Calculated properties

| formula | symmetry | system | method | remark | specific surface energy [J m⁻²] |
|---|---|---|---|---|---|
| FeCo5 | P-62m | (10-10) surface, 14.8 Å film | DFT-HSE06 | doubtful: it includes the strain energy of another functional's geometry | 0.98 |
| hexagonal AlB$_2$ | P6/mmm | (10$\bar{1}$1) surface plane, d$_{slab}$ = 10.2 Å | optB88-vdW | doubtful: it includes the strain energy of another functional's geometry | 1.66 |
| tetragonal CsKPdH$_2$ | I4mm | (110) surface plane, d$_{slab}$ = 12.0 Å | DFT (LDA) | doubtful: it includes the strain energy of another functional's geometry | 0.23 |
| orthorhombic Ti$_3$MoC$_3$ | Cmcm | (001) surface plane, d$_{slab}$ = 4.3 Å | DFT-r2SCAN | - | 1.86 |
| tetragonal La$_5$Au | P4/mmm | (110) surface plane, d$_{slab}$ = 10.5 Å | SevenNet-0 (machine-learned potential) | - | 0.45 |
| trigonal AgCuAl$_3$ | P$\bar{3}$m1 | (10$\bar{1}$0) surface plane, d$_{slab}$ = 11.0 Å | optPBE-vdW | doubtful: it includes the strain energy of another functional's geometry | 1.04 |
| Pb3Sn2S4Se | I4mm | (110) surface, 11.7 Å film | DFT-HSE06 | doubtful: it includes the strain energy of another functional's geometry | 0.03 |
| cubic NbSi | P2$_1$3 | (001) surface plane, d$_{slab}$ = 10.0 Å | DFT-r2SCAN | - | 2.00 |
| tetragonal BaCuPS$_4$ | I$\bar{4}$ | (100) surface plane, d$_{slab}$ = 10.1 Å | r2SCAN+SOC | doubtful: it includes the strain energy of another functional's geometry | 0.19 |
| tetragonal Ba$_2$Cu$_3$Se$_2$O$_2$ | I4/mmm | (100) surface plane, d$_{slab}$ = 6.0 Å | MACE-MPA-0 (machine-learned potential) | - | 0.54 |
| tetragonal LaInO | P4/nmm | (100) surface plane, d$_{slab}$ = 6.1 Å | SevenNet-0 (machine-learned potential) | - | 0.54 |
| La3AuGa2 | P4/mmm | (110) surface, 10.6 Å film | WC | doubtful: it includes the strain energy of another functional's geometry | 0.96 |
| orthorhombic Na$_2$PtS$_2$ | Cmc2$_1$ | (100) surface plane, d$_{slab}$ = 5.3 Å | DFT-PBEsol | - | 1.21 |
| rhombohedral SrGeF | R$\bar{3}$m | (11$\bar{2}$0) surface plane, d$_{slab}$ = 8.1 Å | PET-MAD-S 1.6 (machine-learned potential) | - | 0.69 |
| tetragonal Nb$_4$CrN$_5$ | I4/m | (100) surface plane, d$_{slab}$ = 13.7 Å | DFT-r2SCAN | doubtful | 1.59 |
| tetragonal SrPdAuSi$_2$ | I$\bar{4}$m2 | (100) surface plane, d$_{slab}$ = 4.3 Å | DFT-HSE06 | doubtful: it includes the strain energy of another functional's geometry | 0.91 |